A surface O atom (bonded to Ta, and to Si of the adsorbate; accepting an H bond from O; 1.1 Å below the adsorbate-free surface's top heavy atom) beside reacted SiH2Cl2 (split into ClH2Si (on O) and Cl (on Ta)) on amorphous Ta2O5 bearing 4.7 OH groups per square nanometer (areal coverage of 0.79 per square nanometer) was studied in r2SCAN+rVV10 (remark: one small patch, and a learned potential made the glass; the surface is metastable, as it has a lower form; other products may be lower), where its O-Ta bond distance equals 2.00 angstrom, its oxygen–silicon bond distance to the adsorbate equals 1.61 angstrom and its H···A hydrogen-bond length (accepted from O) equals 2.28 angstrom.